Computed values

We ran r2SCAN+rVV10 and r2SCAN on rhombohedral PtS2 in R-3m and found that its wavenumber ν̃ of the most intense IR line is 317 cm⁻¹, its IR intensity of the most intense mode is 310 km/mol, its total infrared intensity is 310 km/mol and its largest ωLO among the polar modes is 332 cm⁻¹.
We ran DFT-r2SCAN on Li2TiSiO5 in P4/nmm and found that its wavenumber ν̃ of the most intense IR line is 904 cm⁻¹, its IR intensity of the most intense mode is 2623 km/mol, its total infrared intensity is 7784 km/mol and its largest ωLO among the polar modes is 1054 cm⁻¹.
When triclinic CaPS4 in P-1 is calculated with r2SCAN+rVV10 and r2SCAN, the wavenumber ν̃ of the most intense IR line is 626 cm⁻¹, the IR intensity of the most intense mode is 405 km/mol, the total infrared intensity is 1813 km/mol and the largest ωLO among the polar modes is 651 cm⁻¹.
We ran DFT-r2SCAN on Mg2CoH5 in P4/nmm and found that its wavenumber ν̃ of the most intense IR line is 1852 cm⁻¹, its IR intensity of the most intense mode is 1731 km/mol, its total infrared intensity is 4576 km/mol and its largest ωLO among the polar modes is 1971 cm⁻¹.
When monoclinic BaCr(AsO4)2 in C2/m is calculated with r2SCAN+U and HSE06, the wavenumber ν̃ of the most intense IR line is 737 cm⁻¹, the IR intensity of the most intense mode is 2877 km/mol, the total infrared intensity is 11603 km/mol and the largest ωLO among the polar modes is 920 cm⁻¹.
We ran DFT-r2SCAN on ZnSbAsO6 in P-31c and found that its wavenumber ν̃ of the most intense IR line is 531 cm⁻¹, its IR intensity of the most intense mode is 2642 km/mol, its total infrared intensity is 6053 km/mol and its largest ωLO among the polar modes is 739 cm⁻¹.
We ran r2SCAN+U and HSE06 on monoclinic Y2CoF8 in C2/m and found that its wavenumber ν̃ of the most intense IR line is 377 cm⁻¹, its IR intensity of the most intense mode is 705 km/mol, its total infrared intensity is 3280 km/mol and its largest ωLO among the polar modes is 653 cm⁻¹.
When hexagonal Cs3Fe2F9 in P6_3/mmc is calculated with r2SCAN+U and HSE06, the wavenumber ν̃ of the most intense IR line is 527 cm⁻¹, the IR intensity of the most intense mode is 1327 km/mol, the total infrared intensity is 2966 km/mol and the largest ωLO among the polar modes is 583 cm⁻¹.